DFT results

Within DD-PBE0 on HSE06 geometries, a defect pair of Sn incorporated on the Ga sublattice and Mn incorporated on the Ga sublattice in wurtzite GaN (P63mc, No. 186) (charge 0, spin 5/2, about C1 symmetry, nucleus: Ga with 4 N at 1.90 to 1.98 Å, 3.23 Å from the atom with the most spin, the lower in isotropic coupling's size of 2 such) is found to have a ⁶⁹Ga quadrupolar coupling constant C_Q of 15.8 MHz and a ∫(ρ↑ − ρ↓) dV over the atom's Voronoi cell of 0.009 electrons.